Q: What does r2SCAN+rVV10 give for triclinic Li2AgNpCl8 (P-1, #2)?
A: The formation energy per atom is -1.74 eV atom⁻¹.

Q: What does r2SCAN give for Sc6Fe2Ir (Immm)?
A: The formation energy per atom is -0.27 eV atom⁻¹.

Q: What does r2SCAN give for Tl3PaV2S6 (C2/m)?
A: The formation energy per atom is -1.17 eV atom⁻¹.

Task: estimate the r2SCAN result for orthorhombic Y6Ru2In (Immm, #71).
Answer: formation energy per atom -0.40 eV atom⁻¹